Calculated properties

crystal & space group & system & method & remark & result & experimental value \\
\hline
Ir$_6$ZnAl$_5$ & Cmmm & - & HSE06 hybrid DFT & doubtful: it includes the strain energy of another functional's geometry & heat of formation -1.1 eV per atom & - \\
Fe$_2$Co & P$\bar{3}$m1 & biaxial ε$_∥$ = -1.2%, (0001) plane & DFT (PBEsol) & - & M$_{orb}$ for the most magnetic atomic species 0.051 μB; strain energy per atom 4.749 meV atom⁻¹; avg. in-plane stress (+ = tension) -5.547 GPa & - \\
La$_2$PdPtAl$_2$N$_2$ & P2$_1$/m & - & PET-OMat-S (machine-learned potential) & - & volume per atom 18 Å³/atom & - \\
Al4CO4 & Cmc21 & -1% uniaxial strain along [100] & r2SCAN meta-GGA & - & photon energy at which the absorption coefficient reaches 10 μm⁻¹ 5.689 eV; reflectance R at λ = 589 nm 8.286 %; RI at 589 nm 1.808; k (589 nm) 0.000; RI at 193 nm 2.285; k (193 nm) 0.382 & unstrained Al4CO4 (orthorhombic): refractive index 2.01 (at 589 nm, greatest principal value) \\
Fr$_4$K$_2$ICl$_5$ & P$\bar{3}$m1 & under 4 GPa & HSE06 hybrid DFT & - & volume change -17.71 % & - \\
TiPt$_2$Ni & I4/mmm & - & DFT (PBEsol) & - & heat of formation -0.8 eV per atom & - \\
ZrMo$_3$ & Immm & in the TiMo$_3$ lattice & DFT-LDA & - & density of electronic states g(E) within roughly 0.2 eV on either side of the Fermi level 0.574 states/eV per atom; average Fermi velocity 6.668 10⁵ m/s & - \\
Co4Ga & I4/m & - & DFT-LDA & - & density of electronic states g(E) within roughly 0.2 eV on either side of the Fermi level 1.383 states/eV per atom; spin polarisation in the vicinity of the Fermi level -55.66 %; VRH shear modulus G 90.83 GPa; isotropic Young's modulus in the Voigt–Reuss–Hill (VRH) scheme 241.4 GPa; single-crystal elastic constant C11 336.4 GPa; single-crystal elastic constant C12 174.0 GPa & - \\